Calculated properties

Zn2As3I (space group C2/c, No. 15)
functional: GGA-PBE
formation energy per atom: -0.25 eV/atom

Sc2Al2As3N (space group I4/mmm)
functional: MACE-MPA-0 (machine-learned potential)
formation energy per atom: -0.79 eV/atom

YScAlN3 (space group P3m1, No. 156)
functional: GGA-PBE
formation energy per atom: -1.46 eV/atom

Sn2CO6 (space group C2, No. 5)
functional: GGA-PBEsol
formation energy per atom: -1.28 eV/atom

Co4GeBi (space group P-6m2)
functional: GGA-PBE
remark: doubtful
formation energy per atom: 0.35 eV/atom

ZnSnSb2 (zinc tin antimonide) (space group I-42d, No. 122)
functional: GGA-PBE
formation energy per atom: -0.06 eV/atom

MgCdAl4O8 (space group F-43m)
functional: r²SCAN+rVV10
remark: doubtful: it includes the strain energy of another functional's geometry
formation energy per atom: -3.06 eV/atom

Cr6PGe5 (space group R32, No. 155)
functional: SevenNet-l3i5 (machine-learned potential)
remark: doubtful: it relaxed to a cell whose proportions differ from the given one's by over 8%
formation energy per atom: -0.01 eV/atom

Hf3Nb2Te10 (space group P-3m1, No. 164)
functional: LDA
remark: doubtful: it includes the strain energy of another functional's geometry
formation energy per atom: -0.65 eV/atom

K5NaSe3 (space group P-62m, No. 189)
functional: GGA-PBEsol
remark: doubtful: it includes the strain energy of another functional's geometry
formation energy per atom: -0.91 eV/atom

Sc6AlN7 (space group Immm, No. 71)
functional: SevenNet-0+D3(BJ) (machine-learned potential)
formation energy per atom: -1.99 eV/atom

Pb3Zr3In2N2 (space group P-4m2, No. 115)
functional: r²SCAN
remark: doubtful: it includes the strain energy of another functional's geometry
formation energy per atom: -0.35 eV/atom

Ta2Nb2C3Si (space group R3m, No. 160)
functional: LDA
formation energy per atom: -0.57 eV/atom

YScO3 (space group P63/mmc)
functional: MACE-MPA-0 (machine-learned potential)
formation energy per atom: -3.68 eV/atom

BaB2C6 (space group Amm2)
functional: PET-OMat-S (machine-learned potential)
formation energy per atom: -0.22 eV/atom

LiH4GaO4 (space group P2/m)
functional: PBE+D3(BJ)
formation energy per atom: -1.39 eV/atom

PbSi7 (space group Cm, No. 8)
functional: AM05
remark: doubtful: it includes the strain energy of another functional's geometry
formation energy per atom: 0.19 eV/atom

InHF2 (space group P4/mmm, No. 123)
functional: SevenNet-0 (machine-learned potential)
formation energy per atom: -1.48 eV/atom

BiAuNiSn (space group P3m1, No. 156)
functional: GGA-PBE
formation energy per atom: -0.12 eV/atom

NbRuAl2 (space group I-4m2, No. 119)
functional: r²SCAN
formation energy per atom: -0.41 eV/atom

In3P2Sb (space group I-4m2)
functional: MS2
remark: doubtful: it includes the strain energy of another functional's geometry
formation energy per atom: -0.15 eV/atom

Ga2Pb (space group Fd-3m, No. 227)
functional: PBE+rVV10L
remark: doubtful: it includes the strain energy of another functional's geometry
formation energy per atom: 0.02 eV/atom

cubic perovskite FeBiO3
functional: r²SCAN
formation energy per atom: -1.21 eV/atom

AlTaNbMo3 (space group Cmm2, No. 35)
functional: revPBE
remark: doubtful: it includes the strain energy of another functional's geometry
formation energy per atom: -0.07 eV/atom

NbOTe (space group Pmn21, No. 31)
functional: GGA-PBEsol
formation energy per atom: -1.33 eV/atom

PtFe2 (space group P-3m1, No. 164)
functional: LDA
remark: doubtful: it includes the strain energy of another functional's geometry
formation energy per atom: 0.09 eV/atom

GeTi2SnO6 (space group P4/mmm, No. 123)
functional: GGA-PBEsol
formation energy per atom: -2.17 eV/atom

YGaAl2O6 (space group Cm, No. 8)
functional: MACE-MPA-0 (machine-learned potential)
formation energy per atom: -2.91 eV/atom

ZnSnO2 (space group P4/nmm, No. 129)
functional: SCAN
remark: doubtful: it includes the strain energy of another functional's geometry
formation energy per atom: -1.32 eV/atom

ZrTaCu2 (space group Pmma, No. 51)
functional: GGA-PBE
formation energy per atom: 0.05 eV/atom

Sr2ZrRuO6 (space group C2/m, No. 12)
functional: SevenNet-0 (machine-learned potential)
formation energy per atom: -2.53 eV/atom

BiTaO4 (space group Cmmm)
functional: GGA-PBE
formation energy per atom: -2.06 eV/atom